We ran r2SCANh on the point defect Sb_{S} in CsIrS2 [P63/mmc] (on 1 of 16 sublattice sites) (remark: doubtful: the cells may be in different spin or electronic states, so their differences needn't come from the stated change) and found that its calculated widest DOS gap near the Fermi level E_F is 1.306 eV, its calculated highest occupied to lowest unoccupied eigenvalue gap is 0.000 eV, its net spin magnetization integrated over the cell is 0.500 μ_B and its maximum site-projected spin moment is 0.099 μ_B. When Fr2KAlCl6 [Fm-3m] is calculated with DD-r2SCANH, the calculated widest DOS gap near the Fermi level E_F is 7.875 eV and the calculated highest occupied to lowest unoccupied eigenvalue gap is 7.875 eV. We ran HSE06 on Ge substituting for O (site 7 of 9) in Ba2V3O9 [P21] (1 in 18) (remark: doubtful) and found that its calculated widest DOS gap near the Fermi level E_F is 1.434 eV, its calculated highest occupied to lowest unoccupied eigenvalue gap is 1.434 eV, its net spin magnetization integrated over the cell is 2 μ_B and its maximum site-projected spin moment is 1.730 μ_B. When the point defect W_{V} in CaV2O6 (calcium metavanadate) [C2/m] (on 1 of 6 sublattice sites) is calculated with HSE06, the calculated widest DOS gap near the Fermi level E_F is 3.221 eV, the calculated highest occupied to lowest unoccupied eigenvalue gap is 0.713 eV, the net spin magnetization integrated over the cell is 1 μ_B and the maximum site-projected spin moment is 0.528 μ_B.